Q: What does PBEsol on HSE06 geometries give for a Si–C defect pair (Si_Hf–C_O) in ordered Hf0.5Zr0.5O2 (No. 7) (polar orthorhombic phase, Hf and Zr in alternate (001) planes, charge -1, spin 1/2, on the O site with 2 Hf and 2 Zr at a mean 2.19 Å, about C1 symmetry, nucleus: Hf with 6 O at 2.04 to 2.36 Å and 1 C at 2.35 Å, 2.35 Å from the atom with the most spin) (remark: this charge is never the stable one; the isotropic part lacks core polarization)?
A: The isotropic hyperfine coupling constant of ¹⁷⁷Hf is 55.0 MHz and the axial part (A∥ − A_iso)/2 of the ¹⁷⁷Hf hyperfine tensor is 9.07 MHz.

Q: What does PBEsol on r2SCAN+rVV10 geometries give for a slab model of the monoclinic HfO2 (001) surface (P21/c, free-standing, 6 cation layers) (2×1 cell, bare faces, 1 lanthanum in place of hafnium and 1 fluorine in place of oxygen per 53 Å² cell, dopants in the second cation layer) (remark: the same calculation in r2SCAN+rVV10 missed its lab check; includes a lasting rearrangement of the host)?
A: The segregation energy E_seg relative to the centre of the film (negative if favourable) is -0.538 eV per La.

Q: What does TASK give for an O vacancy near the interface of amorphous Al2O3 on bixbyite In2O3(001) (4.1 Å into the amorphous Al2O3 from interface 2, at a site bonded to 3 Al) (remark: one site in one model; a nearby site is lower; a lower state of another sort isn't counted; not converged with the cell's size; a lower structure may be missing; the same calculation in HSE06 missed its lab check)?
A: The effective U for charge state +1 is -1.11 eV.

Q: What does RPBE on r2SCAN geometries give for Bi on Ta's site in amorphous Ru50Ta50 (mean over sites) (remark: not checked against measurements; a learned potential made the glass; only 2 sites gave a value)?
A: The substitutional defect formation energy (bulk Bi and bulk Ta reservoirs) is 1.89 eV.

Task: estimate the r2SCAN with semicore states result for an O atom (bonded to 2 In and 2 Ga at 1.85 to 2.42 Å) in non-crystalline In–Ga–Zn oxide with [In]:[Ga]:[Zn] = 3:2:1 (sample 6, generated by quenching, no defect introduced) (remark: such values missed their lab check; a learned potential made the glass).
Answer: ¹⁷O QCC (C_Q) 3.87 MHz

Task: estimate the harmonic transition-state theory on r2SCAN+rVV10//rev-vdW-DF2 result for the elementary step Al(C2H5)3(ads) + CuCl(ads) → Al(C2H5)3Cl(ads) + Cu(ads) on θ-CuAl2(101) (Al/Cu termination) (remark: the same calculation in rev-vdW-DF2 missed its lab check on barriers; the path's real top is probably higher; only an estimate, as no saddle converged).
Answer: 200 °C forward rate constant per site at unit coverages, log10(k/s⁻¹) -0.6, 300 °C forward rate constant per site at unit coverages, log10(k/s⁻¹) 1.6, 400 °C forward rate constant per site at unit coverages, log10(k/s⁻¹) 3.2 and 300 °C reverse rate constant per site at unit coverages, log10(k/s⁻¹) 4.6

Task: estimate the HSE06 hybrid DFT result for Pd on the Ga site (Pd_Ga) in CuAu-I ordered In0.5Ga0.5As (ordered alloy, lowest-energy configuration for each charge state) (remark: the spin is unsure; not checked against measurements).
Answer: donor level (+1/0) above Ev 0.01 eV, pressure coefficient of ε(+1/0) − EV -5 meV/GPa and pressure coefficient of EC − ε(+1/0) 109 meV/GPa

Task: estimate the r2SCAN+rVV10//rev-vdW-DF2 result for the reaction cyclo[CH(O)CHCH2CH2CHCH]* → cyclo[CH(O)CHCHCH2CHCH]* + H* on Ir(100) (remark: the same calculation in rev-vdW-DF2 missed its lab check).
Answer: barrier height from the adsorbed reactant to the transition state 0.35 eV

Q: What does r2SCAN+rVV10 give for a neutral P atom on C's site in H-terminated 4H-SiC(11-20) (1.07 nm² supercell)?
A: The mean length of the P atom's bonds to the host (in the top atomic layer) is 2.27 Å, the mean length of the P atom's bonds to the host (in the second atomic layer) is 2.22 Å, the mean length of the P atom's bonds to the host (in the third atomic layer) is 2.17 Å, the mean length of the P atom's bonds to the host (in the fourth atomic layer) is 2.17 Å, the mean length of the P atom's bonds to the host (in the fifth atomic layer) is 2.17 Å and the mean length of the P atom's bonds to the host (in the top atomic layer, without that site's H) is 2.22 Å.

Task: estimate the ωB97M-V/SMD//B3LYP-D4 result for the first intermediate in the aqueous cleavage of the Si-As bond of SiF3-AsH2 (a cluster model of arsenic-doped silicon) by F⁻ (3 further explicit waters, etchant at 1 mol/L, associative path; at this point: adduct).
Answer: Wiberg bond index of the Si–As bond to the leaving group 0.90, central Si atomic charge (IAO) 1.75 e and leaving-arsenic IAO charge -0.15 e

Task: estimate the r2SCAN+rVV10//rev-vdW-DF2 result for the reaction Rh(EtCp)(chd)* → Rh(cyclo[C(CHCH3)CHCHCHCH])(chd)* + H* on Rh(211) precovered with 7.9 O per nm² (1.78 nm² cell, chd: 1,3-cyclohexadiene) (remark: the same calculation in rev-vdW-DF2 missed its lab check on clean surfaces' barriers; the layer rearranges into a higher form than its reference, and a lower one may exist; the slab's lower magnetic state isn't used; it binds differently on the clean surface).
Answer: change in transition-state energy from the clean surface, with both energies relative to the gas 2.42 eV

Task: estimate the HSE06 hybrid DFT result for interstitial O near the interface of amorphous HfO2 on amorphous InGa3Zn2O8 (0.2 Å into the amorphous InGa3Zn2O8 from interface 1, bonded to 1 Hf + 1 O + 1 Zn at charge 0, bonded to 1 Hf + 1 In + 1 Zn at charge -2) (remark: one site in one model; a metastable level; includes a wider rearrangement of the stack; the defect moves or rebonds away from this site; not converged with the cell's size; its depth differs with its charge; this method missed its lab check; includes rebonding).
Answer: ε_vert(-1→-2) − E_VBM(a-InGa3Zn2O8) 3.85 eV, E_rel (q: -1 → -2, after the vertical transition) 2.10 eV and configuration coordinate displacement ΔQ for the -1/-2 transition 22.1 amu^½ Å

Q: What does rev-vdW-DF2 give for the reaction Mo((CH3)3CN)2* → Mo((CH3)3CN)* + (CH3)3CN* on Mo/Si-terminated tetragonal MoSi2(110) (remark: this method missed its lab check)?
A: The barrier height from the adsorbed reactant to the transition state is 1.35 eV.

Q: What does rev-vdW-DF2 give for an ordered monolayer of the thiol C12H26S (R-SH → RS* + ½ H2, R = dodecyl) on theta-TaN(0001) terminated by Ta (4.48 molecules per square nanometre, with 1 in the computational cell)?
A: The number of gauche dihedrals in the tail chains is 0 per cell, the average number of bonds to the surface is 3 per molecule and the mean bond length between adsorbate S and surface Ta is 2.55 angstrom.

Task: estimate the HSE06 hybrid DFT result for Co on the Al site (Co_Al) in wurtzite AlN (No. 186) (charge 0, spin 2, about Cs symmetry, nucleus: N with 3 Al at 1.88 to 1.91 Å and 1 Co at 1.93 Å, 1.93 Å from the atom with the most spin, mean of 3 alike).
Answer: isotropic hyperfine parameter A_iso of ¹⁴N 5.49 MHz, axial part b of the ¹⁴N hyperfine interaction (A∥ = a_iso + 2b) 1.46 MHz, CQ(¹⁴N) 0.66 MHz, EFG asymmetry parameter η 0.58, site spin magnetisation (Voronoi-cell integration) 0.196 electrons and integrated s spin density inside the atomic PAW sphere 0.009 electrons

Task: estimate the ωB97X-D3(BJ) result for gaseous Y(NH2)(NEtMe)2 (name: amidobis(ethylmethylamido)yttrium).
Answer: Hirshfeld charge on Y 0.78 e, Hirshfeld charge of the amido ligand -0.32 e and Hirshfeld charge on each ethylmethylamido ligand -0.23 e

Task: estimate the r2SCAN+rVV10 result for polar orthorhombic (Pca2_1) Hf0.5Zr0.5O2, Al on 6.25% of cation sites, Ti on 3.12% of cation sites, compensating O vacancies on 1.56% of O sites (zero pressure, single Zr15Hf14Al2TiO63 SQS realization, uniform (no nucleation or domain walls) switching through the tetragonal phase) (remark: the tetragonal structure is distorted).
Answer: average anion displacement during polarization switching, measured against the cations 0.456 angstrom and Z* of an anion averaged over its travel -1.96 e

Q: What does ωB97X-D3(BJ) give for the reactant complex of the gas-phase abstraction Ru(cymene)(tmm) + CH3 → Ru(cyclo[C(CH(CH3)2)CHCHC(CH2)CHCH])(tmm) + CH4 (doublet; cymene: p-cymene, tmm: trimethylenemethane)?
A: The S_rel (298 K, 1 bar, separated reactants as zero) is -104.0 J/(mol K), the sum of Hirshfeld atomic charges Σq over the fragment from reactant 1 is 0.00 e and the net spin population on the first reactant fragment is 0.02.

Task: estimate the GGA-PBEsol result for monolayer MoSe2 with an adsorbed Mg_3 cluster (no chemical reaction with the support) (remark: the same calculation in r2SCAN+rVV10 missed its lab check).
Answer: E(heaped or upright) − E(flat-lying) 0.56 eV

Q: What does harmonic transition-state theory on RPBE//rev-vdW-DF2 give for bond scission in adsorbed CH3CH2CH2C yielding CH3CH2CHC* + H* on the Si/Ti-terminated (131) plane of the C54 polymorph of TiSi2 (Miller indices for a < b < c)?
A: The log10 of the rate constant of the forward reaction in s⁻¹ at 200 °C is 9.2, the log10 of the rate constant of the forward reaction in s⁻¹ at 300 °C is 10.0, the log10 of the rate constant of the forward reaction in s⁻¹ at 400 °C is 10.6 and the 300 °C reverse rate constant per site at unit coverages, log10(k/s⁻¹) is 10.6.

Task: estimate the r2SCAN ΔSCF on r2SCAN+rVV10 geometries result for a C atom (in C6H18HfN3; bonded to 3 H and N; one of 6 alike) of reacted Hf(NMe2)4 (split into C6H18HfN3 (on O and Ti) and C2H6N (on Ti)) on clean rutile TiO2(110) surface (adsorbed at a surface density of 0.87 × 10¹⁴ per cm²) (remark: its lab check passed, but had no case like this; other products may be lower).
Answer: C 1s core-level binding energy (CLBE, from the surface's pre-adsorption vacuum level, aligned to one measured peak) 291.05 eV

Task: estimate the PBE0-D3(BJ) on r2SCAN+rVV10 geometries result for the reaction Si-O + HBr → Si-Br + H-O of one molecule with one Si-O bond in Si4O5N2 glass (one site picked for a low-lying TS, d(Si–O) = 1.62 Å, ∠Si–O–Si = 132°, attacked Si bound to 2 O + 2 N, leaving O to 2 Si) (remark: the same calculation in r2SCAN+rVV10 missed its lab check on reaction energies; a learned potential made the glass; the attacked bond doesn't fully break).
Answer: ΔE_rxn (vs. free molecule + empty glass, negative = favourable) 0.07 eV

Q: What does r2SCAN+rVV10 give for the reaction N2H4(g) → NH2* + NH2* (dissociative adsorption; NH2 goes to the Ga atom and NH2 to the N atom) at two bonded surface atoms (bare Ga and bare N) on bare GaN(10-10) (1.32 nm² surface cell)?
A: The zero-point energy correction to the adsorption energy before reaction is 0.09 eV and the zero-point vibrational contribution to the energy of reaction, with the separated reactants as the zero of energy and the product as the final state is 0.00 eV.

Q: What does BEEF-vdW on rescaled rev-vdW-DF2 geometries give for a layer of chemisorbed atomic oxygen on stepped Ru(10-15) (O areal density 4.9 atoms nm⁻²) (remark: the same calculation in rev-vdW-DF2 missed its lab check on pure metals)?
A: The mean adsorption energy per adsorbed O atom with respect to gaseous H2O minus H2, negative = exothermic is -0.38 eV.

Task: estimate the HSE06 on r2SCAN+rVV10 geometries result for zinc blende Al0.67Sc0.33N with Mg on 4.17% of the cation sites and Hf on 4.17% of the cation sites (stress-free, one quasi-random Al28Sc16Hf2Mg2N48 cell) (remark: not checked against measurements).
Answer: valence band top measured from that of the wurtzite phase, using anion alignment 0.09 eV and lowest unoccupied level relative to that of the wurtzite phase, aligned at the anions -0.52 eV

Q: What does r2SCAN with HSE06 band edges give for a Ta interstitial defect (Ta_i) in monoclinic Al7BN8 (No. 8) (ordered alloy, under the most favorable growth conditions for the defect, Δμ_Ta = -0.86 eV relative to the elemental phase) (remark: a lower state may be missing; the host itself is unstable; the chemical potentials are unsure; an unsure finite-size correction; not checked against measurements)?
A: The formation energy at the VBM for charge state +4 is -3.97 eV.

Task: estimate the HSE06 on r2SCAN geometries result for an O atom (bonded to 2 Ga and 2 Zn; 3.18 Å from the defect) at an O vacancy (charge +2; the missing O was bonded to 1 Ga and 2 Zn; nearest metals Zn at 1.8 Å, Zn at 1.8 Å, Ga at 2.9 Å, Zn at 3.1 Å and Zn at 3.5 Å) in amorphous gallium zinc oxide with an atomic Ga:Zn ratio of 1:5 (remark: such values missed their lab check; a learned potential made the glass).
Answer: ¹⁷O QCC (C_Q) 1.20 MHz

Q: What does HSE06 + one-dimensional multiphonon theory give for P on Si's site next to interstitial O in alpha-quartz SiO2 (P3221) (net spin 1 μB at charge 0 and 0 μB at charge -1, in a metastable form at charge 0) (remark: from an extrapolated curve; near or past the s-wave limit, so it only shows fast capture; depends on where the coupling is taken; such values missed their lab check badly, and real capture can be far faster)?
A: The direct NMP hole capture cross section, 300 K, charge state -1 is 1.2e-14 cm², the direct NMP hole capture cross section, 150 K, charge state -1 is 1.6e-14 cm², the direct NMP hole capture cross section, 450 K, charge state -1 is 1.2e-14 cm², the hole capture coefficient Cp at room temperature by direct multiphonon capture, initial charge state -1 is 6.7e-08 cm³/s and the activation energy of the hole capture cross section near 300 K for charge state -1 is 0.00 eV.

Q: What does rev-vdW-DF2 give for HCOOH(ads) → HCOO(ads) + H(ads) on Mo(321) at a Cl precoverage of 7.2 nm⁻² (surface cell area 1.11 nm²) (remark: this method missed its lab check on clean surfaces' barriers)?
A: The reverse activation energy relative to the separately adsorbed products is 1.17 eV and the change in transition-state energy from the clean surface, with both energies relative to the gas is 0.47 eV.

Q: What does ωB97X-D3(BJ) give for the gas-phase oxidative addition Rh(MeCp) + CH3CH2I → Rh(C2H5)(MeCp)I?
A: The S(products) − S(reactants) at 298 K and 1 bar is -201.8 J/(mol K) and the change in zero-point energy on reaction is 5.5 kJ/mol.

Task: estimate the HSE06 hybrid DFT result for N on the O site (N_O) in hexagonal La2O3 (overall spin moment 0 μB when the defect charge is +7, 1 μB when it is +6, metastable arrangement when it is +6) (remark: it has rearranged away from the named sites; one charge is never the lowest (negative U); an unsure charge correction; the host also self-traps holes; such energies were too low in their lab check).
Answer: vertical photoluminescence energy for hole capture at charge +6 2.54 eV and vertical excitation energy from the VBM to the defect level, initial charge state +7 4.86 eV

Q: What does DFT-LDA give for zinc blende AlN with In on 4.17% of the cation sites and Y on 4.17% of the cation sites (stress-free, one quasi-random Al44In2Y2N48 cell) (remark: not checked against measurements)?
A: The unit-cell dimension a is 4.401 angstrom.